1. BaMnTaO5 in P-1: r2SCAN+U heat of formation -2.96 eV atom⁻¹
2. TiV2O5 (titanium vanadium oxide) in Cc: r2SCAN+U highest magnetic moment on any atom 1.51 μ_B, Js 0.00 T, ferromagnetic stabilization energy relative to the lowest competing magnetic order -21 meV per magnetic atom
3. P2S5 (phosphorus(V) sulfide) in P31m: TASK TASK-calculated energy separation between the lowest direct gap and the fundamental gap 0.26 eV
4. Nb5N2 (niobium nitride) in P312: r2SCAN ρ 8.15 g/cm3, energy above the lowest-energy combination of other phases 32 meV atom⁻¹, energy of cohesion 6.83 eV atom⁻¹, DOS(EF) 0.60 per eV per atom
5. AsCo8O28P7 in P1: r2SCAN+U first-step weight loss due to O2 release 1.3 %
6. Li6Nb4Mn5H30 in I-4: r2SCAN atomic volume 6.6 Å3/atom
7. Fe13Si2 in P-1: r2SCAN K0 167 GPa
8. GdCu3O3 (gadolinium copper oxide) in Pccn: r2SCAN heat of formation -1.62 eV atom⁻¹